First-principles data

formula  space group  system  functional  first-stage gravimetric O2 release capacity [%]
CrBaO4  I41/a  -  DFT (r2SCAN)  5.3
Ra2FeO4  I4/mmm  -  DFT (r2SCAN)  1.4
LaTlLi2O4  I-42m  -  a search for the first decomposition (r2SCAN), in part estimated by learned potentials  1.5
Na2Ba(O2)2  C2/m  -  DFT (r2SCAN)  6.5
KNaCrO4  P3m1  -  DFT (r2SCAN)  3.1
NiBa2LiO4  I-4  -  r2SCAN+U  2.0
AgNaO2  C2/c  -  DFT (r2SCAN)  9.8
double perovskite Ba2YBiO6  Fm-3m  -  DFT (r2SCAN)  2.4
CrK2O4  P-3m1  -  DFT (r2SCAN)  7.2
ordered Cs0.5K0.5O  P-62m  -  DFT (r2SCAN)  3.9
TlCsO2  R-3m  -  DFT (r2SCAN)  4.3
PbKRbO3  C2/c  -  DFT (r2SCAN)  1.4
Cs2CrO4  C2/m  -  DFT (r2SCAN)  3.5
Na5Li3Fe2O10  P-1  -  r2SCAN+U  7.9
Rb2Ba2O6  I213  -  DFT (r2SCAN)  5.9
CrCs3O4Cl  I4/mcm  -  DFT (r2SCAN)  2.4
LiTlSr2O4  P2/m  -  a search for the first decomposition (r2SCAN), in part estimated by learned potentials  2.8
ZrHfSr2O6  C2/m  -  DFT (r2SCAN)  7.9
TlK3Cs2O4  P21/m  -  DFT (r2SCAN)  1.2
CuY2O4  I4/mmm  -  DFT (r2SCAN)  5.2
orthorhombic LiO2  -  species: O2, start: crystal  r2SCAN+rVV10  41.1
K3VO8C  Cm  -  DFT (r2SCAN)  10.4
Rb3CrO4  P21  -  r2SCAN+U  2.7
BiGdRa2O6  P63mc  -  DFT (r2SCAN)  1.7